Calculated properties

[DFT (r2SCAN)] Nb2CoCaN4 (Cmcm): net spin moment = 0.00 μB per atom
[DFT (r2SCAN)] Cr6CaGe6 (Amm2): net spin moment = 0.00 μB per atom
[r2SCAN+U] MgAlVO4 (Imma): net spin moment = 0.00 μB per atom
[DFT (r2SCAN)] Ir4RuFe3 (Pmma): net spin moment = 0.00 μB per atom